{"formula": "germanium", "case": "sulfur–vacancy complex (S_Ge–V_Ge), defect charge 0, lattice constants taken from experiment", "xc": "r2SCAN", "remark": "the ground state's spin is unsure", "Bader charge of Ge (one atom 2.7 Å from the defect's centre) [e]": 0.03, "Bader charge of Ge (mean over 2 atoms 2.8 Å from the defect's centre) [e]": 0.08, "Bader charge of Ge (mean over 3 atoms 3.1 Å from the defect's centre) [e]": 0.25, "Bader charge of Ge (mean over 2 atoms 4.0 Å from the defect's centre) [e]": 0.02, "Bader charge of Ge (mean over 5 atoms 4.1 Å from the defect's centre) [e]": -0.01, "Bader charge of Ge (one atom 4.2 Å from the defect's centre) [e]": -0.02}